Calculated properties

According to harmonic transition-state theory on r²SCAN+rVV10//rev-vdW-DF2, the reaction HCOOH* → COOH* + H* on Ru(0001) precovered with 1.9 (MeCp) per nm² (1.59 nm² cell) (remark: the same calculation in rev-vdW-DF2 missed its lab check on clean surfaces' barriers) has a log10 of the forward rate constant in s⁻¹ (200 °C) of 12.8, a log10 of the forward rate constant in s⁻¹ (300 °C) of 12.8, a log10 of the forward rate constant in s⁻¹ (400 °C) of 12.7 and a log10 of the backward rate constant in s⁻¹ (300 °C, per site at unit coverages) of 2.7. At the harmonic transition-state theory on RPBE//rev-vdW-DF2 level, the elementary step *CH3CHCHC → *CH2CHCHC + *H on the Si/Ti-terminated (131) facet of TiSi2 (C54 structure, a < b < c) shows a log10 of the forward rate constant in s⁻¹ (200 °C) of 7.2, a log10 of the forward rate constant in s⁻¹ (300 °C) of 8.2, a log10 of the forward rate constant in s⁻¹ (400 °C) of 8.9 and a log10 of the backward rate constant in s⁻¹ (300 °C, per site at unit coverages) of 8.9. At the harmonic transition-state theory on RPBE//rev-vdW-DF2 level, the reaction Ni(CH2CHCH2)(Cp)* → Ni(cyclo[CCHCHCHCH])(CH2CHCH2)* + H* on Al/Ni-terminated NiAl(110) precovered with 5.3 CH3 per nm² (lateral cell area: 0.94 nm²) (remark: may be too fast, as any rise to the separated fragments isn't counted; the reactant is unbound in this method, so this means little) shows a log10 of the forward rate constant in s⁻¹ (200 °C) of -2.2, a log10 of the forward rate constant in s⁻¹ (300 °C) of 0.4 and a log10 of the forward rate constant in s⁻¹ (400 °C) of 2.2. At the harmonic transition-state theory on optB88-vdW//rev-vdW-DF2 level, the reaction Ir(acac)3* → Ir(acac)2* + acac* on Ir(111) precovered with 3.1 C2H5 per nm² (1.61 nm² cell, acac: acetylacetonate) (remark: the same calculation in rev-vdW-DF2 missed its lab check on clean surfaces' barriers; DFT didn't follow the whole path; may be too fast, as any rise to the separated fragments isn't counted) shows a log10 of the forward rate constant in s⁻¹ (200 °C) of -4.2, a log10 of the forward rate constant in s⁻¹ (300 °C) of -1.3 and a log10 of the forward rate constant in s⁻¹ (400 °C) of 0.8. According to harmonic transition-state theory on RPBE//rev-vdW-DF2, the reaction Rh(hfac)(CO)2* → Rh(CO)2* + hfac* on Rh(111) precovered with 23.5 B per nm² (1.57 nm² cell, hfac: hexafluoroacetylacetonate) (remark: the surface itself rearranges; the layer has a lower arrangement that the search missed; the saddle has no imaginary mode on a rigid slab; the search may have missed a lower arrangement of the layer; DFT didn't follow the whole path; an earlier saddle may be higher; may be too fast, as any rise to the separated fragments isn't counted) has a log10 of the forward rate constant in s⁻¹ (200 °C) of 2.8, a log10 of the forward rate constant in s⁻¹ (300 °C) of 4.5 and a log10 of the forward rate constant in s⁻¹ (400 °C) of 5.6. At the harmonic transition-state theory on rev-vdW-DF2 level, the reaction Hf(N(CH3)2)2Cp(NH)* → Hf(HN(CH3)2)(N(CH3)2)CpN* on Hf/N-terminated HfN(100) (remark: this method missed its lab check on barriers; the barrier may be far too high, as the path may not begin at the reactant's lowest pose; further bonds break past the saddle) shows a log10 of the forward rate constant in s⁻¹ (200 °C) of -9.9, a log10 of the forward rate constant in s⁻¹ (300 °C) of -5.6, a log10 of the forward rate constant in s⁻¹ (400 °C) of -2.7 and a log10 of the backward rate constant in s⁻¹ (300 °C) of 2.2. At the harmonic transition-state theory on r²SCAN+rVV10//rev-vdW-DF2 level, MoO2Br2* → MoOBr2* + O* on Mo(321) precovered with 10.8 O/nm² (lateral cell area: 1.11 nm²) (remark: the same calculation in rev-vdW-DF2 missed its lab check on clean surfaces' barriers; the layer rearranges into a higher form than its reference, and a lower one may exist; the barrier may be too high, as the path starts above the reactants' lowest state; the saddle has no imaginary mode on a rigid slab; the surface itself rearranges; may be too fast, as any rise to the separated fragments isn't counted) shows a log10 of the forward rate constant in s⁻¹ (200 °C) of -0.3, a log10 of the forward rate constant in s⁻¹ (300 °C) of 1.9 and a log10 of the forward rate constant in s⁻¹ (400 °C) of 3.5. At the harmonic transition-state theory on optB88-vdW//rev-vdW-DF2 level, the ring-opening step cyclo[C(CC)CCCHCH]* → CHCHC(CC)CC* on Al/Ru-terminated RuAl(110) (remark: the same calculation in rev-vdW-DF2 missed its lab check on barriers) shows a log10 of the forward rate constant in s⁻¹ (200 °C) of -1.2, a log10 of the forward rate constant in s⁻¹ (300 °C) of 1.4, a log10 of the forward rate constant in s⁻¹ (400 °C) of 3.2 and a log10 of the backward rate constant in s⁻¹ (300 °C) of 6.8. According to harmonic transition-state theory on r²SCAN+rVV10//rev-vdW-DF2, the reaction Al(C2H5)(acac)* → Al(acac)* + C2H5* on Al/Cu-terminated η2-CuAl(001) (axes b < c < a) (acac: acetylacetonate) (remark: the same calculation in rev-vdW-DF2 missed its lab check on barriers; the barrier may be too low, as DFT didn't follow the whole path; a much lower path may exist) has a log10 of the forward rate constant in s⁻¹ (200 °C) of -4.7, a log10 of the forward rate constant in s⁻¹ (300 °C) of -1.4, a log10 of the forward rate constant in s⁻¹ (400 °C) of 0.9 and a log10 of the backward rate constant in s⁻¹ (300 °C, per site at unit coverages) of 4.5. According to harmonic transition-state theory on r²SCAN+rVV10//rev-vdW-DF2, the reaction CuI* + Al* → AlI* + Cu* on Al/Cu-terminated θ-CuAl2(101) (remark: the same calculation in rev-vdW-DF2 missed its lab check on barriers) has a log10 of the forward rate constant in s⁻¹ (200 °C, per site at unit coverages) of 6.9, a log10 of the forward rate constant in s⁻¹ (300 °C, per site at unit coverages) of 7.9, a log10 of the forward rate constant in s⁻¹ (400 °C, per site at unit coverages) of 8.6 and a log10 of the backward rate constant in s⁻¹ (300 °C, per site at unit coverages) of 9.9. According to harmonic transition-state theory on RPBE//rev-vdW-DF2, the reaction CoCp(CO)2* → CoCp(CO)* + CO* on Si-terminated CoSi2(111) precovered with 5.4 CH3 per nm² (lateral cell area: 1.49 nm²) (remark: the surface itself rearranges; may be too fast, as any rise to the separated fragments isn't counted; the reactant is unbound in this method, so this means little) has a log10 of the forward rate constant in s⁻¹ (200 °C) of 11.4, a log10 of the forward rate constant in s⁻¹ (300 °C) of 11.7 and a log10 of the forward rate constant in s⁻¹ (400 °C) of 11.9. According to harmonic transition-state theory on rev-vdW-DF2, the reaction CH2CHCH2* + O* → CH2CHCH* + OH* on the Pt(111) surface (remark: this method missed its lab check on barriers) has a log10 of the forward rate constant in s⁻¹ (200 °C, per site at unit coverages) of -1.1, a log10 of the forward rate constant in s⁻¹ (300 °C, per site at unit coverages) of 1.5, a log10 of the forward rate constant in s⁻¹ (400 °C, per site at unit coverages) of 3.4 and a log10 of the backward rate constant in s⁻¹ (300 °C, per site at unit coverages) of 2.6.